Calculated properties

ordered In$_{0.5}$Ga$_{0.5}$Te (Cm); HSE06+D3; energy of formation -0.37 eV per atom
BeSi2C2 (P3m1); r²SCAN; energy of formation 0.08 eV per atom